Simulation summary

HSEsol gives the (100) surface of BaMg2AgSi [I4mm] (4.5 Å film) a calculated band gap of 0.0 eV.
GGA-PBEsol gives a (010)-oriented orthorhombic Sc4ZrN5 surface [Immm] (6.7 Å film) a surface energy of 1.5 J/m².
r²SCAN gives orthorhombic InGaSSe [Pmn21] (remark: doubtful: it relaxed to a cell whose proportions differ from the given one's by over 8%) a volume of 25 Å³ per atom.
GGA-PBEsol predicts that monoclinic SrTaF7 [P21/m] has a calculated widest gap near the Fermi level of 5.700 eV and a calculated gap between filled and empty levels of 5.700 eV.
mTASK gives a (110)-oriented tetragonal SrH4N2 surface [I41/amd] (7.7 Å film) (remark: doubtful: the result may have an error that comes from the set-up or the analysis) a calculated smallest direct gap of 4.404 eV.
HSE predicts that a (010)-oriented orthorhombic SrCaMgP2 surface [Cmc21] (8.2 Å film) has an ionization energy of 3.2 eV.
HISS+SOC predicts that a (101) film of HfPt2 (about 13 Å thick ({301} on the underlying tetragonal axes), with Cu for the outermost Pt) has a calculated band gap of 0.0 eV.
HSE predicts that As substituting for Se in Pb4S3Se [P-1] (1 in 4) (remark: doubtful) has a net spin moment of the cell of 0.000 μB and a largest spin moment on one atom of 0.000 μB.
MS-PBEl gives neutral V_Al (next to 6 Al, 2 Rh and 4 W) in tetragonal W2RhAl5 [P4/mmm] (32-atom cell, from the pure elements) (remark: doubtful: it includes the strain energy of another functional's geometry) a formation energy of 2.2 eV.
GGA-PBEsol predicts that monoclinic RuCo2Ni2Al5 [Cm] has a density of states within about 0.4 eV of the Fermi level of 0.470 states/eV per atom, a spin polarisation near the Fermi level of 1.69 % and a largest spin moment on one atom of 0.649 μB.
GGA-PBEsol gives Ni_Fe in tetragonal TiMnFe2Ir2Al2 [P-4m2] (1 in 8) a lattice constant a of 4.156 Å, a lattice constant c of 5.876 Å, a mean distance from the doped site to its 14 nearest neighbours of 2.720 Å and a change in volume per atom of 0.436 %.
SCAN+rVV10 predicts that Br substituting for Se in HfGeSe [P4/nmm] (1 in 16) (remark: doubtful: it includes the strain energy of another functional's geometry) has a substitution energy of 1.0 eV.